Simulation summary

[r2SCAN+rVV10] clean Mo(110) surface, Cl atom (bonded to 3 Mo of the surface) of reacted WOCl4 (split into Cl3OW (on Mo) and Cl (on Mo)), coverage 0.89 per nm² (remark: other products may be lower): shortest bond length Cl-Mo (to the surface) = 2.51 Å, longest bond length Cl-Mo (to the surface) = 2.57 Å, height above the adsorbate-free surface's top heavy atom = 1.9 Å